Simulation summary

compound & case & method & remark & result \\
\hline
the reaction Al(CH3)3F* + RuF4* → Al(CH3)2F* + Ru(CH3)F4* on Ru(0001) & - & harmonic transition-state theory on rev-vdW-DF2 & this method missed its lab check on barriers; a bond is so stretched that an adsorbate may be little more than its pieces; a pose with a barely broken bond is lower; the path may not begin at the reactant's pose; only an estimate, as no saddle converged; a reactant or product has no intact minimum; further bonds break past the saddle & log10 of the forward rate constant in site⁻¹ s⁻¹ at 200 °C and unit coverages -2.9; log10 of the forward rate constant in site⁻¹ s⁻¹ at 300 °C and unit coverages -0.2; log10 of the forward rate constant in site⁻¹ s⁻¹ at 400 °C and unit coverages 1.7 \\
Mo(110), with half a layer of O in threefold hollows (2×1), after adsorbing 3.6 Cl per nm² & 1.12 nm² cell & r2SCAN+rVV10 & a rebuilt layer, which a real surface needn't reach; from a provisional projection & ⟨ICOHP⟩ of Cl–Mo bonds, added Cl bound to 3 Mo -1.90 eV; mean Cl-Mo bond order (ICOBI) for added Cl bonded to 3 Mo 0.28 \\